Calculations on monoclinic ZrO2 (space group P21/c) with WC (remark: doubtful) yield a reciprocal of the direction-averaged inverse hole effective mass of 2.696 mₑ.